Compound & Space group & System & Method & Remark & Result \\
\hline
monoclinic ZrO2 & P21/c & Pd on Zr's site, charge -1, spin 1/2, about C1 symmetry, nucleus: Zr with 7 O at 2.00 to 2.32 Å, 3.94 Å from the atom with the most spin & HSE06 & hardly checked against measurements for such a metal; the isotropic part is numerically unsure by about 3 MHz; the isotropic part lacks core polarization & ⁹¹Zr Fermi contact term A$_{iso}$ -5.90 MHz \\
amorphous Ga-Zn oxide (Ga:Zn = 2:1) & - & O atom (bonded to 2 Ga and 2 Zn; 2.88 Å from the defect) at interstitial H (charge -1; as a hydroxyl; nearest metals Ga at 2.2 Å, Ga at 2.2 Å, Zn at 2.4 Å, Ga at 2.9 Å and Ga at 3.1 Å) & LAK on r2SCAN geometries & such values missed their lab check; a learned potential made the glass; metals trap two of the electrons & ¹⁷O C_Q 2.41 MHz \\
the reaction Si(CH3)2(CHCH2)* → Si(CH3)2* + CH2CH* on Al/Cu-terminated θ-CuAl2(101) & - & - & rev-vdW-DF2 & not checked against measurements & energy of reaction with all species adsorbed separately 0.13 eV \\
low-density a-InGaZnO$_{4}$ (ρ = 4.75 g/cm³) & - & O atom (bonded to 1 In, 1 Ga and 1 Zn; 2.64 Å from the defect) at an O vacancy with one H 4.1 Å away (charge +1; as H on metal; the missing O was bonded to 2 Ga and 1 Zn; the metals nearest to the vacant site are Zn at 2.0 Å, Ga at 2.5 Å, Ga at 3.3 Å, In at 3.6 Å and In at 3.7 Å) & r²SCAN & such values missed their lab check; a learned potential made the glass; includes a lasting rearrangement of the glass & ¹⁷O C_Q 5.40 MHz; η (EFG) 0.81 \\
amorphous ternary oxide containing indium and gallium in a mole ratio of 1 to 5 & - & O atom (bonded to 1 In and 2 Ga at 1.80 to 2.23 Å), defect-free, melt-quenched sample 4 & LAK on r2SCAN geometries & such values missed their lab check; a learned potential made the glass & ¹⁷O C_Q 4.72 MHz \\
gas-phase protolysis Pt(acac)2 + (CH3)3CNH2 → Pt((CH3)3CNH)(acac) + Hacac & - & Hacac: acetylacetone (enol), acac: acetylacetonate & r2SCAN-D4//ωB97X-D3(BJ) & the same calculation in ωB97M-V missed its lab check on transition metals' reaction enthalpies & enthalpy of reaction at 298 K 136.5 kJ/mol \\
a-In–Ga–Zn–O with cation ratio In:Ga:Zn = 1:1:4 & - & In atom (bonded to 4 O; 3.25 Å from the defect) at an O vacancy holding one H (charge -1; as H on metal; the missing O was bonded to 1 In, 1 Ga and 2 Zn; nearest metals Ga at 1.9 Å, Zn at 2.1 Å, In at 2.4 Å, Zn at 2.6 Å and In at 3.3 Å) & HSE06 on r2SCAN geometries & such values missed their lab check, which had only other elements; a learned potential made the glass; it may ionize in a larger cell; metals trap two of the electrons, and in HSE06 such forms are almost never as stable as charge +1; the sign means little, as η is near 1 & ¹¹⁵In C_Q 122 MHz \\
InAs (F-43m) with Pb on 1.56% of the In sites (2.8×10²⁰ cm⁻³) & - & periodic array of neutral dopants, at the undoped r2SCAN+rVV10 lattice, no spin-orbit coupling & TASK on r2SCAN geometries & not checked against measurements; one dopant per cell can't show mixed charge states; dopant states pin the Fermi level, so the carrier count is an estimate & number of delocalised electrons contributed per dopant 0.10 \\